DFT results

intermetallic FeCo in Pm-3m, cubic was studied in DFT (PBEsol) (remark: doubtful), where its density of states within about 0.4 eV of the Fermi level equals 0.739 states/eV per atom and its spin polarisation near the Fermi level equals -56.99 %. Au replacing Ni in CoNiSi<sub>4</sub> (cobalt nickel silicide) in P4/mmm, tetragonal (1/4 substitution) was studied in DFT (PBEsol), where its density of states within about 0.4 eV of the Fermi level equals 0.186 states/eV per atom. Br replacing Te in Bi<sub>4</sub>TeSe in P-3m1, trigonal (25% Br substitution) was studied in optB88-vdW (remark: doubtful), where its density of states within about 0.4 eV of the Fermi level equals 0.408 states/eV per atom. Ga substituting for Si (site 2 of 4) in TiPt3Si4 in Pm (1 in 16) was studied in r2SCAN+SOC, where its density of states within about 0.4 eV of the Fermi level equals 0.430 states/eV per atom. Within DFT (LDA), Pt<sub>3</sub>S<sub>2</sub>Se<sub>4</sub> in P3m1, trigonal is found to have a density of states within about 0.4 eV of the Fermi level of 0.211 states/eV per atom. Within rSCAN, S substituting for P in Ga2Al2N3P in P3m1 (1 in 4) is found to have a density of states within about 0.4 eV of the Fermi level of 0.099 states/eV per atom. A Rb dopant on a Cs site in CsTaTe3 in P6_3/mmc (site fraction 1/6) was studied in DFT (PBEsol) (remark: doubtful: the cells may differ in a second way, such as a distortion that only some of them made, so their differences needn't come from the stated change), where its density of states within about 0.4 eV of the Fermi level equals 0.395 states/eV per atom. Ir replacing Ru in intermetallic RuNiAgAl<sub>2</sub> in I4mm, tetragonal (1/5 substitution) was studied in AM05, where its density of states within about 0.4 eV of the Fermi level equals 0.451 states/eV per atom. A neutral Ti monovacancy in Ti<sub>3</sub>Co<sub>3</sub>GeSi<sub>2</sub> in P31m, trigonal (27-atom supercell) was studied in rSCAN, where its density of states within about 0.4 eV of the Fermi level equals 0.652 states/eV per atom. Within DFT (r2SCAN), Cu substituting for Ni in PtNiSi2 in Pmc21 (1 in 8) is found to have a density of states within about 0.4 eV of the Fermi level of 0.252 states/eV per atom. intermetallic LaCeNi<sub>5</sub>Cu<sub>5</sub> in Amm2, orthorhombic was studied in DFT (PBE), where its density of states within about 0.4 eV of the Fermi level equals 1.051 states/eV per atom and its energy of mixing from La2Ni5Cu5 and Ce2Ni5Cu5 in the Amm2 structure equals -4.109 meV/atom. Within SCAN, a neutral Ru monovacancy in RuBr<sub>3</sub> (ruthenium bromide) in P6<sub>3</sub>/mcm, hexagonal (24-atom supercell) (remark: doubtful) is found to have a density of states within about 0.4 eV of the Fermi level of 0.813 states/eV per atom.